First-principles data

According to B3LYP-D4/C-PCM, the second transition state in the aqueous cleavage of the Ge-Ge bond of Ge(OH)3-GeH3 (a cluster model of germanium) by F⁻ (3 further explicit waters, etchant at 1 mol/L, associative path; at this point: Ge-Ge breaks) has an internuclear distance of the scissile Ge–Ge bond to the leaving group of 3.451 Å and an imaginary-mode frequency ν_i (magnitude) of 87 cm-1.
At the B3LYP-D4/C-PCM level, the first transition state in the aqueous oxidation of the Ge-Ge bond of GeH(GeH3)(OH)-GeH3 (a cluster model of germanium) by peracetic acid (3 further explicit waters, etchant at 1 mol/L, multistep oxidation; at this point: Ge-O forms and 2 H transfers) shows an internuclear distance of the scissile Ge–Ge bond to the leaving group of 2.437 Å, an imaginary-mode frequency ν_i (magnitude) of 87 cm-1, a bond-forming Ge–O distance of 2.360 Å and an angle between the incoming and leaving groups at the reaction center of 89 °.
According to B3LYP-D4/C-PCM, the transition state in the aqueous oxidation of the Ge-Ge bond of GeH(SiH3)2-GeH3 (a cluster model of SiGe) by peracetic acid (3 further explicit waters, etchant at 1 mol/L, one-step oxidation; at this point: 2 Ge-O bonds form, Ge-Ge breaks and O-O breaks) has an internuclear distance of the scissile Ge–Ge bond to the leaving group of 2.594 Å, an imaginary-mode frequency ν_i (magnitude) of 526 cm-1, a bond-forming Ge–O distance of 2.577 Å and an angle between the incoming and leaving groups at the reaction center of 54 °.
According to B3LYP-D4/C-PCM, the first intermediate in the aqueous oxidation of the Ge-Ge bond of GeF3-GeH3 (a cluster model of germanium) by HO2⁻ (3 further explicit waters, etchant at 1 mol/L, multistep oxidation; at this point: adduct) has an internuclear distance of the scissile Ge–Ge bond to the leaving group of 2.438 Å, a Ge–O distance to the incoming group of 1.853 Å and an angle θ between the newly formed bond and the bond to the leaving group (LG) of 128 °.
According to B3LYP-D4/C-PCM, the second transition state in the aqueous cleavage of the Ge-Ge bond of GeH2(GeH3)-GeH3 (a cluster model of germanium) by OH⁻ with N(CH3)4⁺ (3 further explicit waters, etchant at 1 mol/L, its parts already together, direct path with no adduct; at this point: H transfer) has an internuclear distance of the scissile Ge–Ge bond to the leaving group of 4.204 Å and an imaginary-mode frequency ν_i (magnitude) of 1334 cm-1.
At the B3LYP-D4/C-PCM level, the second transition state in the aqueous cleavage of the Ge-Ge bond of GeH2(GeH3)-GeH3 (a cluster model of germanium) by water (helped by H3PO4) (3 further explicit waters, etchant at 1 mol/L, direct path with no adduct; at this point: H transfer) shows an internuclear distance of the scissile Ge–Ge bond to the leaving group of 4.221 Å and an imaginary-mode frequency ν_i (magnitude) of 740 cm-1.
At the B3LYP-D4/C-PCM level, the intermediate in the aqueous oxidation of the Ge-Ge bond of Ge(GeH3)(OH)2-GeH3 (a cluster model of germanium) by peracetic acid (3 further explicit waters, etchant at 1 mol/L, multistep oxidation; at this point: adduct) shows an internuclear distance of the scissile Ge–Ge bond to the leaving group of 2.448 Å.
According to B3LYP-D4/C-PCM, the fourth transition state in the aqueous oxidation of the Ge-Ge bond of GeF3-GeH3 (a cluster model of germanium) by peracetic acid (3 further explicit waters, etchant at 1 mol/L, multistep oxidation; at this point: Ge-O forms, Ge-O breaks, O-O breaks and H transfer) has an internuclear distance of the scissile Ge–Ge bond to the leaving group of 4.377 Å, an imaginary-mode frequency ν_i (magnitude) of 462 cm-1, a bond-forming Ge–O distance of 2.335 Å and an angle between the incoming and leaving groups at the reaction center of 58 °.
According to B3LYP-D4/C-PCM, the third transition state in the aqueous cleavage of the Ge-Ge bond of Ge(GeH3)(OH)2-GeH3 (a cluster model of germanium) by water (helped by ethylenediamine) (3 further explicit waters, etchant at 1 mol/L, associative path; at this point: H transfer) has an internuclear distance of the scissile Ge–Ge bond to the leaving group of 4.191 Å and an imaginary-mode frequency ν_i (magnitude) of 1426 cm-1.
At the B3LYP-D4/C-PCM level, Ge(OGeH3)3–GeH3 in an aqueous environment (prior to attack on the bond marked by the dash) shows an internuclear distance of the scissile Ge–Ge bond to the leaving group of 2.429 Å.
According to B3LYP-D4/C-PCM, the first transition state in the aqueous cleavage of the Ge-Ge bond of GeH(GeH3)(OH)-GeH3 (a cluster model of germanium) by F⁻ (3 further explicit waters, etchant at 1 mol/L, direct path with no adduct; at this point: Ge-F forms and Ge-Ge breaks) has an internuclear distance of the scissile Ge–Ge bond to the leaving group of 3.291 Å, an imaginary-mode frequency ν_i (magnitude) of 78 cm-1, a bond-forming Ge–F distance of 1.856 Å and an angle between the incoming and leaving groups at the reaction center of 164 °.
At the B3LYP-D4/C-PCM level, the first transition state in the aqueous cleavage of the Ge-Ge bond of GeH(OH)2-GeH3 (a cluster model of germanium) by F⁻ (3 further explicit waters, etchant at 1 mol/L, associative path; at this point: Ge-F forms) shows an internuclear distance of the scissile Ge–Ge bond to the leaving group of 2.427 Å, an imaginary-mode frequency ν_i (magnitude) of 31 cm-1, a bond-forming Ge–F distance of 2.568 Å and an angle between the incoming and leaving groups at the reaction center of 79 °.